Computed values

Cu4TiTe4 (I-42m, tetragonal), neutral lithium at an interstitial site, 36-atom cell, μ_i = μ_i(pure element)
functional: PET-OMat-S (machine-learned potential)
formation energy: -0.93 eV

BaPtPdIn2 (P4/nmm, tetragonal), neutral native barium interstitial, 30-atom cell, μ_i = μ_i(pure element)
functional: rev-vdW-DF2
remark: doubtful: it includes the strain energy of another functional's geometry
formation energy: 2.84 eV

BaMgAl2Si (Imm2, orthorhombic), neutral barium vacancy, 25-atom cell, μ_i = μ_i(pure element)
functional: r2SCAN+D3(BJ)-ATM
formation energy: 3.04 eV

WMoRu6 (P-3m1, trigonal), neutral molybdenum on the ruthenium site (next to 3 Mo, 8 Ru and 1 W), 48-atom cell, μ_i = μ_i(pure element)
functional: r²SCAN
formation energy: 0.58 eV

KH3Cu2P2O8F2 (C2/m, monoclinic), neutral oxygen vacancy (site 1 of 3), 36-atom cell, μ_i = μ_i(pure element)
functional: HSE06
remark: doubtful: the run may have ended in a false, metastable or unconverged electronic or spin state
formation energy: 4.21 eV

RbYIn2Cl6 (R3), neutral In vacancy (site 1 of 2), 30-atom cell, from the pure elements
functional: AM05
remark: doubtful: it includes the strain energy of another functional's geometry
formation energy: 1.37 eV

Zn3In2Ge3N8 (Cmm2), neutral In vacancy (site 2 of 2), 32-atom cell, from the pure elements
functional: PET-OMAD-S (machine-learned potential)
formation energy: 4.00 eV

MoRh2Co (I4/mmm, tetragonal), neutral rhodium vacancy, 32-atom cell, μ_i = μ_i(pure element)
functional: PBEsol
formation energy: 2.85 eV

Sc2InAl3N6 (P-3m1, trigonal), neutral indium on the scandium site, 48-atom cell, μ_i = μ_i(pure element)
functional: PBEsol
formation energy: 4.88 eV

Ti5Rh3 (Im-3m), neutral Rh-on-Ti antisite (next to 8 Ti), 32-atom cell, Rh-rich
functional: r²SCAN
formation energy: -2.58 eV

Mg2Pb5S5Se2 (Cm, monoclinic), neutral sulfur vacancy (site 3 of 5), 42-atom cell, μ_i = μ_i(pure element)
functional: HSE06
formation energy: 2.07 eV

TaRu2Pt (P4/mmm), neutral C interstitial, 32-atom cell, from the pure elements
functional: PBEsol
formation energy: 0.04 eV

PdGaO2 (P63/mmc), neutral Pd vacancy, 32-atom cell, from the pure elements
functional: PET-OMAD-S (machine-learned potential)
formation energy: 1.61 eV

Bi4S3Te3 (Cm), neutral Te-on-Bi antisite (site 3 of 4), 30-atom cell, from the pure elements
functional: r2SCAN+rVV10
remark: doubtful: it includes the strain energy of another functional's geometry
formation energy: 1.88 eV

KPbIrH6 (P3m1), neutral K vacancy, 72-atom cell, from the pure elements
functional: PBEsol
formation energy: 2.66 eV

Sb4SSeTe4, neutral antimony vacancy (site 2 of 4) in a sheet, 20-atom cell, μ_i = μ_i(pure element)
functional: PBEsol
remark: doubtful
formation energy: 1.82 eV

In7GaAs6Sb2 (Pm, monoclinic), neutral antimony vacancy (next to 4 In), 32-atom cell, μ_i = μ_i(pure element)
functional: MACE-MPA-0+D3(BJ) (machine-learned potential)
formation energy: 1.21 eV

InAlAsSb (Cm, monoclinic), neutral antimony vacancy (site 1 of 4), 32-atom cell, μ_i = μ_i(pure element)
functional: r²SCAN
formation energy: 3.08 eV

VW2B2 (P4/mbm, tetragonal), neutral tungsten vacancy, 30-atom cell, μ_i = μ_i(pure element)
functional: SG4
remark: doubtful: it includes the strain energy of another functional's geometry
formation energy: 3.53 eV

ZrNbTi6Si8 (P2/m, monoclinic), neutral titanium vacancy (site 1 of 4), 32-atom cell, μ_i = μ_i(pure element)
functional: PET-OMat-S (machine-learned potential)
formation energy: 2.04 eV

Nb14WZn (P4/mmm, tetragonal), neutral niobium vacancy (site 1 of 5), 32-atom cell, μ_i = μ_i(pure element)
functional: PBEsol
formation energy: 2.67 eV

Pb3Se2Te (P2/m, monoclinic), neutral lead vacancy (site 4 of 4), 24-atom cell, μ_i = μ_i(pure element)
functional: PBEsol
formation energy: 2.11 eV

Ag8SeTe3 (P1, triclinic), neutral silver vacancy (next to 3 Ag and 3 Te), 24-atom cell, μ_i = μ_i(pure element)
functional: HSE06
remark: doubtful: it includes the strain energy of another functional's geometry
formation energy: 0.72 eV

SrInP (P3m1), neutral P vacancy, 27-atom cell, from the pure elements
functional: r²SCAN
remark: doubtful
formation energy: 2.82 eV

InMnGaF6 (P312, trigonal), neutral native fluorine interstitial, 27-atom cell, μ_i = μ_i(pure element)
functional: r²SCAN
formation energy: -1.91 eV

Pt2NiCu2Al7 (Cm, monoclinic), neutral aluminum on the copper site (next to 5 Al and 3 Ni), 36-atom cell, μ_i = μ_i(pure element)
functional: r2SCAN+rVV10+SOC
remark: doubtful: it includes the strain energy of another functional's geometry
formation energy: 0.13 eV

N2H3I3 (P21/m), neutral H vacancy (site 1 of 2), 32-atom cell, from the pure elements
functional: rVV10
formation energy: 2.12 eV

Mo2SSe2Te (P3m1), neutral Te vacancy, 24-atom cell, from the pure elements
functional: rSCAN
remark: doubtful: it includes the strain energy of another functional's geometry
formation energy: 1.84 eV

Ti2Sn2SSe7 (P1), neutral Se vacancy (site 2 of 5), 36-atom cell, from the pure elements
functional: mBEEF
remark: doubtful: it includes the strain energy of another functional's geometry
formation energy: -0.27 eV

InAl4As3Sb2 (Cm), neutral In-on-As antisite (site 2 of 3), 30-atom cell, from the pure elements
functional: PBEsol
remark: doubtful
formation energy: 2.94 eV

InGa7Se4S4 (Pm, monoclinic), neutral native gallium interstitial, 32-atom cell, μ_i = μ_i(pure element)
functional: PET-OMat-S (machine-learned potential)
remark: doubtful: it includes the strain energy of another functional's geometry
formation energy: 1.25 eV

In6P4AsSb (P3m1, trigonal), neutral indium vacancy (site 1 of 6), 36-atom cell, μ_i = μ_i(pure element)
functional: LDA
remark: doubtful: it includes the strain energy of another functional's geometry
formation energy: 4.24 eV